Calculated properties

Crystal  Space group  Theory  DFT-r2SCAN adsorption energy of atomic hydrogen [eV]  E_ads of CO (r2SCAN) [eV]  Difference in adsorption energy (H minus CO) at the r2SCAN level [eV]
Pd3CdO4 (211)  Pm-3n, cubic  DFT-r2SCAN  -1.03  -1.745  0.72